Calculated properties

Sc2Ge2Te5 in #164, -3.6% uniaxial strain along [0001] by rev-vdW-DF2 => lattice constant a 4.206 Å, unit-cell parameter c 16.45 Å, mass per unit volume 5.754 g/cm³, average nearest-neighbor distance ⟨dNN⟩ 2.909 Å, shortest bond length from Ge to its first coordination sphere 2.952 Å, longest center-to-vertex distance in the Ge coordination polyhedron 2.983 Å
NbNi3P2 in #6 by DFT (PBE) => lattice constant a 5.908 Å, b-axis lattice constant 3.566 Å, unit-cell parameter c 10.49 Å, β (conventional cell) 90.90 °
Hf2ZrTi2N5 in Imm2 by DFT (PBE) => lattice constant a 3.152 Å, b-axis lattice constant 4.461 Å, unit-cell parameter c 15.74 Å, mass per unit volume 9.211 g/cm³, average nearest-neighbor distance ⟨dNN⟩ 2.211 Å
CsRbMnCl4 in #107, spins ferromagnetic by DFT (PBE) => lattice constant a 5.158 Å, unit-cell parameter c 16.73 Å, mass per unit volume 3.099 g/cm³, average nearest-neighbor distance ⟨dNN⟩ 2.799 Å
HfPtS4 in #10 by rev-vdW-DF2 => lattice constant a 5.740 Å, b-axis lattice constant 3.607 Å, unit-cell parameter c 5.910 Å, mass per unit volume 6.814 g/cm³, average nearest-neighbor distance ⟨dNN⟩ 2.453 Å, β (conventional cell) 92.05 °
Ba2TiSnO6 in #38 by DFT (PBEsol) => lattice constant a 8.060 Å, b-axis lattice constant 5.790 Å, unit-cell parameter c 5.815 Å, mass per unit volume 6.574 g/cm³, average nearest-neighbor distance ⟨dNN⟩ 2.125 Å, shortest bond length from O to its first coordination sphere 1.855 Å
InAlAsN in Pmm2 by DFT (PBE) => lattice constant a 3.296 Å, b-axis lattice constant 4.042 Å, unit-cell parameter c 5.641 Å, mass per unit volume 5.099 g/cm³, average nearest-neighbor distance ⟨dNN⟩ 2.145 Å, shortest bond length from Al to its first coordination sphere 1.905 Å
Mg7PbSe6Te2 in #38, +2.4% uniaxial strain along [001] by DFT (PBEsol) => lattice constant a 4.291 Å, b-axis lattice constant 17.26 Å, unit-cell parameter c 12.67 Å, mass per unit volume 3.915 g/cm³, average nearest-neighbor distance ⟨dNN⟩ 2.620 Å, shortest bond length from Se to its first coordination sphere 2.551 Å
Pd2Au3Cu2Si3 in #10 by DFT (PBEsol) => lattice constant a 5.829 Å, b-axis lattice constant 2.836 Å, unit-cell parameter c 9.480 Å, mass per unit volume 11.11 g/cm³, average nearest-neighbor distance ⟨dNN⟩ 2.458 Å, β (conventional cell) 104.5 °
CoNiCu in #156 by DFT (PBE) => lattice constant a 2.503 Å, unit-cell parameter c 6.210 Å, mass per unit volume 8.932 g/cm³, average nearest-neighbor distance ⟨dNN⟩ 2.473 Å
VNiP in F-43m by DFT (PBEsol) => lattice constant a 5.378 Å, mass per unit volume 6.005 g/cm³, average nearest-neighbor distance ⟨dNN⟩ 2.329 Å, shortest bond length from Ni to its first coordination sphere 2.329 Å, longest center-to-vertex distance in the Ni coordination polyhedron 2.329 Å
Pt7NiGe2Si6 in #6, -0.8% uniaxial strain along [100] by DFT (LDA) => lattice constant a 8.036 Å, b-axis lattice constant 3.601 Å, unit-cell parameter c 8.121 Å, mass per unit volume 12.31 g/cm³, average nearest-neighbor distance ⟨dNN⟩ 2.383 Å, shortest bond length from Ni to its first coordination sphere 2.344 Å
lutetium tantalate (LuTaO4) in #115, at 3 GPa by DFT (PBEsol) => lattice constant a 3.515 Å, unit-cell parameter c 5.188 Å, mass per unit volume 10.88 g/cm³, average nearest-neighbor distance ⟨dNN⟩ 2.066 Å, ⟨d⟩ from the Lu site to its 4 NNs 2.120 Å; vs expt.: LuTaO4 (phase not stated) at ambient pressure: density = 9.75 g/cm³
Sn3S4Se2 in Cm, -2.25% biaxial strain in the (001) plane by PBE+D3(BJ) => lattice constant a 18.90 Å, b-axis lattice constant 3.643 Å, unit-cell parameter c 6.002 Å, mass per unit volume 5.162 g/cm³, average nearest-neighbor distance ⟨dNN⟩ 2.593 Å, shortest bond length from Se to its first coordination sphere 2.667 Å
Cd2SSe in #156, at 1.5 GPa by DFT (PBEsol) => lattice constant a 4.180 Å, unit-cell parameter c 6.829 Å, mass per unit volume 5.397 g/cm³, average nearest-neighbor distance ⟨dNN⟩ 2.534 Å, shortest bond length from Se to its first coordination sphere 2.593 Å, longest center-to-vertex distance in the Se coordination polyhedron 2.620 Å
Ni6Si2Ge in P-6, at 10 GPa by DFT (PBEsol) (remark: doubtful: the k-mesh, or the interpolation on it, may be too coarse) => lattice constant a 6.372 Å, unit-cell parameter c 2.684 Å, longest center-to-vertex distance in the Ni coordination polyhedron 2.684 Å